Calculated properties

Crystal, Space group, System, Theory, Remark, Result
Hf5Zr3Pt2Cu2, "Cm, no. 8", 3 GPa, r²SCAN, -, largest Cu–ligand distance in the first coordination shell 3.238 Å; change in cell volume -2.056 %
RaPbCl6, "R-3, no. 148", -, PBEsol, without LO-TO splitting, highest phonon wavenumber at q = 0 (without LO–TO splitting) 260 1/cm
Pb3S2Te, "C2/m, no. 12", Immm atomic arrangement, PET-OMat-S (machine-learned potential), -, cell volume per atom 29.9 Å³ per atom
TaW2S2Se4, P3m1, at 1 GPa, r²SCAN, -, electronic density of states near the Fermi level (within about 0.2 eV) 0.293 states/eV per atom
YGaCO, "R-3m, no. 166", at the lattice parameters of YAlCO, PBEsol, -, G_VRH 100.4 GPa; VRH Young's modulus 251.5 GPa; C11 328.2 GPa; C12 85.79 GPa; C13 109.0 GPa
AlB3As4, "R3m, no. 160", under uniaxial strain of +1% in the [1-100] direction, HSE06, -, cell volume per atom 15.8 Å³ per atom
Cd2Hg2ZnTe5, "I-4m2, no. 119", -, r²SCAN, -, electron band mass 0.04 m_e
Fe4Ni3, "I4/mmm, no. 139", under uniaxial strain of -3.6% in the [001] direction, PBEsol, "doubtful: the average over energy may be far from the value at the Fermi level itself, and can even change the other way", electronic density of states near the Fermi level (within about 0.2 eV) 0.975 states/eV per atom